{"formula": "C2FeSc", "sg": "No. 129", "case": "point defect Mo_{Fe}, 1 out of 8", "xc": "DFT (PBEsol)", "mean density of states in a window of roughly ±0.4 eV centred on EF [states/eV per atom]": 0.534, "degree of spin polarisation around EF [%]": -18.79, "net spin magnetisation per cell [Bohr magnetons]": 3.325, "largest local spin magnetic moment μ_spin [Bohr magnetons]": 0.642}
{"formula": "(100) MoSn5 surface", "sg": "No. 140", "case": "10.7 Å thick", "xc": "r2SCAN meta-GGA", "average nearest-neighbor distance [Å]": 2.848, "film thickness t from the outermost nuclear positions [Å]": 9.489, "min. internuclear distance [Å]": 2.763}
{"formula": "(10-10) At3CsK2 surface", "sg": "No. 164", "case": "9.0 Å thick", "xc": "DFT (PBEsol)", "surface energy γ [J/m^2]": 0.23}
{"formula": "BaPPd", "sg": "No. 187", "xc": "r2SCAN meta-GGA", "mean density of states in a window of roughly ±0.2 eV centred on EF [states/eV per atom]": 0.482, "mean Fermi velocity ⟨vF⟩ [10⁵ m/s]": 5.408}
{"formula": "CdO", "sg": "Fm-3m", "case": "(001) surface, 21.2 Å film", "xc": "r2SCAN+D4", "electron affinity (EA) [eV]": 4.84}
{"formula": "Pt2Se10Ta2Zr", "sg": "No. 156", "case": "neutral point defect Cu_{i}, 45-atom supercell, referenced to the pure elements", "xc": "r2SCAN+D3(BJ)", "defect formation enthalpy ΔHf [eV]": 0.25}
{"formula": "GeNi3PdSi3", "sg": "No. 6", "xc": "HSE06 hybrid DFT", "mean density of states in a window of roughly ±0.4 eV centred on EF [states/eV per atom]": 0.232}
{"formula": "Fe3Mg2P", "sg": "No. 166", "case": "neutral point defect V_{Fe}, 24-atom supercell, referenced to the pure elements", "xc": "MACE-MPA-0 (machine-learned potential)", "remark": "not the ground state", "defect formation enthalpy ΔHf [eV]": 0.93}
{"formula": "(100) CrB-type BNb surface", "sg": "No. 63", "case": "9.8 Å thick", "xc": "optB88-vdW", "WF [eV]": 4.24, "experiment": "BNb (Cmcm): work function = 3.58 eV (extrapolated to 0 K from linear high-temperature dependence)"}
{"formula": "Sc6IrCo5", "sg": "Cmmm", "case": "(010) surface, 6.6 Å film", "xc": "HSE06 hybrid DFT", "computed bandgap [eV]": 0.00}
{"formula": "(010) Fe3Si4 surface", "sg": "No. 12", "case": "7.2 Å thick", "xc": "MS1", "mean density of states in a window of roughly ±0.2 eV centred on EF [states/eV per atom]": 0.522, "degree of spin polarisation around EF [%]": -2.98, "largest local spin magnetic moment μ_spin [Bohr magnetons]": 2.268}
{"formula": "Au3InSb2", "sg": "I4/mmm", "case": "(110) surface, 11.2 Å film", "xc": "HSE06 hybrid DFT", "remark": "doubtful: it includes the strain energy of another functional's geometry", "surface energy γ [J/m^2]": 0.38}